clean CoO(100) surface, top Co atom (originally bonded to 5 O) carrying 2 CF3COO (the surface has 2 H on its O atoms), 1.42 nm² supercell by r²SCAN+rVV10 (remark: includes a rearrangement of the surface) -> atoms-in-molecules (AIM) Bader charge of Co 1.25 e, sum of the Bader charges of the ligands -1.62 e, outward displacement Δz of the cobalt atom 1.10 angstrom, shortest bond length between the Co atom and the surface 1.93 angstrom, remaining back-bond count of the Co atom to the surface 2